First-principles data

- perovskite BaZrO3 supercell of 8 formula units with 1 Ba replaced by Bi and another 1 by Na, most stable of the arrangements considered, mechanically free, symmetry Pm: r2SCAN+rVV10 (remark: not checked against measurements) mean Ba–X distance (X = bonded atom) 2.919 angstrom, min. Ba bond length 2.707 angstrom, effective coordination number (ECoN) of Ba 11.2, maximum displacement d_max of Ba from its ideal site 0.18 angstrom, mean Na–X distance (X = bonded atom) 2.739 angstrom, min. Na bond length 2.552 angstrom